Calculated properties

* CCdScY$_{2}$ (space group P4/mmm): r2SCAN+SOC DOS within ~0.2 eV of E$_{F}$ 0.716 states/eV per atom
* Al$_{6}$TaW (space group C2/m): HISS DOS within ~0.2 eV of E$_{F}$ 0.297 states/eV per atom